Simulation summary

GaH⁻ + PH3⁺ ion-pair channel of gas-phase GaH(PH3) under electron impact by r2SCAN-D4//ωB97X-D3(BJ) (remark: not checked against measurements) -> minimum energy thermochemically required for the reaction at 0 K 9.69 eV